First-principles data

Q: What does PET-MAD-S 1.6 (machine-learned potential) give for YInN2 [R-3m]?
A: The lowest optical phonon at the zone centre (negative if imaginary) is 118.1 cm⁻¹.

Q: What does PET-OMat-S (machine-learned potential) give for AuCuCoSn [P3m1]?
A: The lowest optical phonon at the zone centre (negative if imaginary) is 98.10 cm⁻¹.

Task: estimate the r2SCAN result for NiAs₂ [Pa-3] (lattice fixed to that of PtAs₂).
Answer: lowest optical phonon at the zone centre (negative if imaginary) 96.71 cm⁻¹

Q: What does PET-OMat-S+D3(BJ) (machine-learned potential) give for ordered In₀.₂₅Ga₀.₇₅Te [P3m1] (lattice fixed to that of InGa₃Se₄)?
A: The lowest optical phonon at the zone centre (negative if imaginary) is 21.94 cm⁻¹.

Task: estimate the GFN1-xTB (tight binding) result for NbSi₅C₆ [P3m1].
Answer: lowest optical phonon at the zone centre (negative if imaginary) 76.31 cm⁻¹

Task: estimate the r2SCAN+rVV10 result for Cd2AsBr [P3m1].
Answer: lowest optical phonon at the zone centre (negative if imaginary) 27.17 cm⁻¹

Task: estimate the PBEsol result for anatase TiO₂ [I4₁/amd] (external pressure of 9 GPa).
Answer: lowest optical phonon at the zone centre (negative if imaginary) 152.7 cm⁻¹, mean electronic relative permittivity 6.711, long-wavelength refractive index (mean over directions) 2.591 and birefringence (extraordinary less ordinary index) -0.138
In the lab, TiO2 (anatase, I41/amd) at ambient pressure shows an electronic permittivity of 6.25 (single crystal, from square of refractive index), a refractive index of 2.5612 (at 589.3 nm) and a size of the birefringence of 0.073 (at 589 nm, uniaxial negative).

Q: What does MACE-MPA-0 (machine-learned potential) give for Cu₂SnBi [P-6m2]?
A: The lowest optical phonon at the zone centre (negative if imaginary) is 72.35 cm⁻¹.

Q: What does SevenNet-0 (machine-learned potential) give for IrCoSi₂ [Pmn2₁]?
A: The lowest optical phonon at the zone centre (negative if imaginary) is 80.87 cm⁻¹.

Task: estimate the LDA result for a 2D form of InSe.
Answer: lowest optical phonon at the zone centre (negative if imaginary) 37.45 cm⁻¹

Task: estimate the PET-OMAD-S (machine-learned potential) result for Sr2BN2I [R-3m].
Answer: lowest optical phonon at the zone centre (negative if imaginary) 43.34 cm⁻¹

Task: estimate the CHGNet 0.3.0 (machine-learned potential) result for a 2D form of ZrNCl (+2.4% in-plane biaxial strain).
Answer: lowest optical phonon at the zone centre (negative if imaginary) 24.08 cm⁻¹

Task: estimate the vdW-DF2 result for L12 Ni₃Ge [Pm-3m].
Answer: lowest optical phonon at the zone centre (negative if imaginary) 160.0 cm⁻¹

Q: What does SevenNet-0 (machine-learned potential) give for Ag₃FBr₂ [P-3m1]?
A: The lowest optical phonon at the zone centre (negative if imaginary) is 17.46 cm⁻¹.

Task: estimate the PET-OMat-S (machine-learned potential) result for Sn8Ge7C [F-43m].
Answer: lowest optical phonon at the zone centre (negative if imaginary) 27.94 cm⁻¹

Task: estimate the PBE result for Sc₂GaN₃ [P-3m1] (lattice fixed to that of Sc₂AlN₃).
Answer: lowest optical phonon at the zone centre (negative if imaginary) 124.8 cm⁻¹

Q: What does EAM (force field) give for Ni₂PtPd [Pmmm]?
A: The lowest optical phonon at the zone centre (negative if imaginary) is 82.28 cm⁻¹.

Q: What does PET-OMat-S (machine-learned potential) give for Ni₂HfSnO₆ [R3]?
A: The lowest optical phonon at the zone centre (negative if imaginary) is 126.3 cm⁻¹.

Q: What does SevenNet-0 (machine-learned potential) give for Mg₄Ta₂Se₉ [P-3c1]?
A: The lowest optical phonon at the zone centre (negative if imaginary) is 22.55 cm⁻¹.

Task: estimate the PET-MAD-S 1.6 (machine-learned potential) result for Ti2CSi [Pmmn].
Answer: lowest optical phonon at the zone centre (negative if imaginary) -116.5 cm⁻¹

Q: What does PBE give for AgSbS₂ [R3m]?
A: The lowest optical phonon at the zone centre (negative if imaginary) is 20.09 cm⁻¹.

Q: What does r2SCAN give for layered LiCoO2 [R-3m] (+3% biaxial strain in the (0001) plane)?
A: The lowest optical phonon at the zone centre (negative if imaginary) is 219.6 cm⁻¹, the mean electronic relative permittivity is 6.301 and the long-wavelength refractive index (mean over directions) is 2.510.

Q: What does PBE give for KScO₂ [R-3m] (under biaxial strain of -1.6% in the (0001) plane)?
A: The lowest optical phonon at the zone centre (negative if imaginary) is 122.2 cm⁻¹.

Q: What does PET-OMat-S (machine-learned potential) give for VMn₅Co₄ [P4/mmm]?
A: The lowest optical phonon at the zone centre (negative if imaginary) is 75.57 cm⁻¹.

Q: What does PET-MAD-S 1.6 (machine-learned potential) give for Ta₂VN₃ [P-6m2]?
A: The lowest optical phonon at the zone centre (negative if imaginary) is 123.2 cm⁻¹.

Q: What does PBEsol give for ordered Sn₀.₁₂₅Si₀.₈₇₅ [R3] (external pressure of 3 GPa)?
A: The lowest optical phonon at the zone centre (negative if imaginary) is 51.32 cm⁻¹.

Task: estimate the PET-OMat-S+D3(BJ) (machine-learned potential) result for stannite Cu₂CdSnSe₄.
Answer: lowest optical phonon at the zone centre (negative if imaginary) 37.35 cm⁻¹

Task: estimate the r2SCAN result for Mg₂AgZn [Fm-3m].
Answer: lowest optical phonon at the zone centre (negative if imaginary) 91.21 cm⁻¹

Q: What does PBE give for cubic Rb₂S?
A: The lowest optical phonon at the zone centre (negative if imaginary) is 79.12 cm⁻¹ and the mean electronic relative permittivity is 3.183.

Task: estimate the PBE result for ordered Ge₀.₁Si₀.₉ [I-4m2].
Answer: lowest optical phonon at the zone centre (negative if imaginary) 93.45 cm⁻¹

Task: estimate the LDA result for Ca₃Ga [Fm-3m].
Answer: lowest optical phonon at the zone centre (negative if imaginary) 84.20 cm⁻¹

Q: What does PET-OMat-S (machine-learned potential) give for CuAu-I ordered In₀.₅Ga₀.₅As (uniaxial [110] strain of +1%)?
A: The lowest optical phonon at the zone centre (negative if imaginary) is 54.42 cm⁻¹.